Simulation summary

| formula | symmetry | case | theory | theoretical band gap E_g [eV] | experimental value |
|---|---|---|---|---|---|
| Rb2Sn4TeBr8 | I4/m, no. 87 | - | HSEsol | 2.73 | - |
| Hg3S2O7 | P1, no. 1 | - | HSE06 hybrid DFT | 3.26 | - |
| CrKr2F10 | R-3m, no. 166 | - | HSE06 hybrid DFT | 2.51 | - |
| Ni2Be3Si | P3m1 | - | r2SCAN meta-GGA | 0.00 | - |
| MgAu2O4 | C2/c, no. 15 | - | HSE06 hybrid DFT | 2.83 | - |
| NaTa2CN2 | P-3m1, no. 164 | - | r2SCAN meta-GGA | 0.00 | - |
| Li3BO | P-3m1 | - | r2SCAN meta-GGA | 0.00 | - |
| WMoTe2S2 | Pmma, no. 51 | - | HSE06 hybrid DFT | 1.02 | - |
| Ag4MoO4 | I-4, no. 82 | - | an optimally tuned hybrid with spin-orbit coupling | 0.62 | - |
| Be9Sb2SiTe8 | Pmm2, no. 25 | - | HSE06 hybrid DFT | 0.81 | - |
| HgCdO2 | C2/m | - | r2SCAN+rVV10 | 1.05 | - |
| In2SnTa2O6 | C2/m | - | HSE06 hybrid DFT | 0.00 | - |
| Ti4ZnB4 | Immm, no. 71 | - | r2SCAN meta-GGA | 0.00 | - |
| FeTi4W2Si4N13 | P21/m, no. 11 | - | r2SCAN meta-GGA | 0.00 | - |
| Co4Al2O9 | P-3c1, no. 165 | - | HSE06 hybrid DFT | 3.98 | - |
| Ba2SnSbO6 | P4/mmm | - | r2SCAN+rVV10 | 0.00 | - |
| TlCu3In6SiTe13 | P1, no. 1 | - | r2SCAN meta-GGA | 0.85 | - |
| Sr2Mn2BiSbH2 | P4mm, no. 99 | - | HSE06 hybrid DFT | 0.89 | - |
| Cs3AgZnGaSb3 | P21/m, no. 11 | spin-restricted | HSE06+D3 | 0.97 | - |
| BiGa2Te2 | R3m, no. 160 | - | HSE06+D3 | 0.00 | - |
| BaSrMg2Zn2P4 | P21/m, no. 11 | - | HSE06 hybrid DFT | 1.55 | - |
| Ca2Bi2TiTa2O12 | Pc, no. 7 | - | HSE06 hybrid DFT | 3.80 | - |
| LaMg3 | Fm-3m, no. 225 | - | r2SCAN meta-GGA | 0.00 | band gap = 0 eV (a metal, no gap) |
| Mn3VS4 | Pm-3m, no. 221 | - | HSE06 hybrid DFT | 3.00 | - |